Computed values

Formula, Symmetry, System, Functional, Result
La3YO, Pm-3m, at 0.5 GPa, GGA-PBEsol, lowest optical phonon at the zone centre (negative if imaginary) 91.07 cm⁻¹
monoclinic Br1 Ge1 I2 In1, Cm, -, GGA-PBEsol, lowest optical phonon at the zone centre (negative if imaginary) 19.10 cm⁻¹; mean electronic relative permittivity 8.744; long-wavelength refractive index (mean over directions) 2.957
tetragonal Ba1 In2 Sb1, P4mm, -, HISS, lowest optical phonon at the zone centre (negative if imaginary) 57.92 cm⁻¹
orthorhombic Bi3 Sr2, Immm, -, HSE, lowest optical phonon at the zone centre (negative if imaginary) 42.14 cm⁻¹